{"formula": "Re3As7", "sg": "No. 229", "case": "compare: mixture", "xc": "RPBE against the same mixture", "RPBE reaction energy for formation from the competing phases [meV atom⁻¹]": 1}